HSE06 on r²SCAN geometries predicts that an O atom (bonded to 1 In, 1 Ga and 1 Zn; 1.73 Å from the defect) at an O vacancy holding two H (charge +2; as one H on metal and a hydroxyl; the missing O was bonded to 2 In, 1 Ga and 1 Zn; nearest metals In at 2.0 Å, Zn at 2.1 Å, Ga at 2.3 Å, In at 2.8 Å and Zn at 3.2 Å) in glassy InGaZnO4 (remark: such values missed their lab check; a learned potential made the glass; the sign means little, as η is near 1) has a ¹⁷O quadrupole coupling C_Q (eQV_zz/h) of 4.15 MHz.